DFT results

Within DFT-HSE06, WMo2N6 (space group Cmcm) is found to have a computed energy gap of 1.5 eV.
Within r2SCAN+rVV10, dititanium trisulfide (space group Cmc21, orthorhombic) is found to have a computed energy gap of 0.0 eV.
Within r2SCAN+rVV10, As2S5Si (space group P2/c, monoclinic) is found to have a computed energy gap of 2.4 eV.
Nb2O7Sn (space group Cmmm, orthorhombic) was studied in r2SCAN+rVV10, where its atomic volume equals 13 A^3/atom.
CaCl12Cr3Rb4 (space group R-3, rhombohedral) (transition: Curie) was studied in HSE06 fit to orders, where its mean-field Curie temperature from HSE06 energy mapping equals 161 K, its θCW (HSE06, fit to magnetic configurations) equals 161 K, its magnon bandwidth W from a fit to HSE06 energies of magnetic configurations equals 42 meV and its spin-wave stiffness constant from a fit to HSE06 energies of magnetic configurations equals 89 meV Å².
Ga3N4Sc (space group Cmc21, orthorhombic) was studied in DFT-r2SCAN, where its net magnetization equals 0.0 μ_B/atom.
HoMnPS (space group Pnma, orthorhombic) was studied in r2SCAN+rVV10 (remark: 4f moments left out), where its net magnetization equals 0.0 μ_B/atom.
silver zinc iodide (space group I-4, tetragonal) was studied in DFT-r2SCAN, where its B0 equals 17 GPa.
CCrMn2Nb3 (space group Fd-3m, cubic) was studied in DFT-r2SCAN, where its ΔHf equals -0.2 eV atom⁻¹.
Cr3Cu3Tb2Te6 (space group P-3m1, trigonal) was studied in DFT-r2SCAN, where its ΔHf equals -0.3 eV atom⁻¹.
Within r2SCAN+U, Ca3MoO5 (space group Cmcm, orthorhombic) is found to have an atomic volume of 14 A^3/atom.
Within DFT-r2SCAN, Co6GeSi (space group P4/mmm) is found to have a site magnetic moment (max.) of 1.98 μ_B, a μ0M of 1.18 T, an abs((N_↑ − N_↓)/(N_↑ + N_↓)) at EF of 29 % and an E(lowest non-FM order) − E(FM) of 130 meV per magnetic atom.
Be19N10O2Si (space group P63/mmc, hexagonal) was studied in diffusion Monte Carlo on cohesion (with LDA's fixed nodes), where its atomisation energy per atom calculated with diffusion QMC equals 4.91 eV atom⁻¹.
Within r2SCAN+U, AlNaO8V3 (space group R-3m, rhombohedral) is found to have a site magnetic moment (max.) of 0.81 μ_B, a μ0M of 0.00 T and an E(lowest non-FM order) − E(FM) of -3 meV per magnetic atom.
Within r2SCAN+rVV10, Au2VSb (space group I4/mmm) is found to have a site magnetic moment (max.) of 2.57 μ_B, a μ0M of 0.00 T, an abs((N_↑ − N_↓)/(N_↑ + N_↓)) at EF of 0.00 % and an E(lowest non-FM order) − E(FM) of -67 meV per magnetic atom.
CrNSc3 (space group P-1, triclinic) was studied in DFT-PBEsol, where its net magnetization equals 0.0 μ_B/atom.
Within DFT-r2SCAN, the (102) surface of LiCo2MoN4 (space group I-42m) is found to have an electron work function of 4.7 eV.
MgCoN (space group P42/mmc) was studied in DFT-PBEsol, where its volumetric mass density equals 4.69 g/cm3, its energy above the lowest-energy combination of other phases equals 127 meV/atom and its density of states at the Fermi level equals 0.58 per eV per atom.
BaO6W2 (space group C2/m, monoclinic) was studied in r2SCAN+U, where its stabilisation energy of the lowest-energy order found (collinear or non-collinear) with respect to the candidate's own magnetic order equals 0.0 meV per magnetic atom, its energy gain of noncollinear order at fixed geometry equals 0.0 meV per magnetic atom, its noncollinear (NCL) energy gain ΔE vs. the lowest collinear (CL) state equals 0.0 meV per magnetic atom, its energy gain of noncoplanar order over the lowest coplanar or collinear state equals 0.0 meV per magnetic atom, its stabilisation of the most favourable collinear or non-collinear magnetic structure with respect to FM equals 0.0 meV per magnetic atom and its net magnetization μ₀M with unconstrained spin directions equals 0.17 T.
MnMo6Ti (space group R-3m, rhombohedral) was studied in DFT-r2SCAN, where its site magnetic moment (max.) equals 2.89 μ_B, its μ0M equals 0.16 T, its abs((N_↑ − N_↓)/(N_↑ + N_↓)) at EF equals 11 % and its E(lowest non-FM order) − E(FM) equals 62 meV per magnetic atom.
Within DFT-PBEsol, In5Si2 (space group Cmcm, orthorhombic) is found to have a net magnetization of 0.0 μ_B/atom.
FeO6Sc3 (space group Ibca, orthorhombic) was studied in r2SCAN+U, where its computed energy gap equals 2.9 eV.
TaGa2Ge2 (space group P42/m) was studied in DFT-r2SCAN, where its volumetric mass density equals 9.50 g/cm3, its energy above the lowest-energy combination of other phases equals 226 meV/atom, its atomization energy per atom equals 4.21 eV atom⁻¹ and its density of states at the Fermi level equals 0.33 per eV per atom.
Nb6Sn5 (space group P63/mmc) was studied in DFT-r2SCAN, where its atomic volume equals 20 A^3/atom.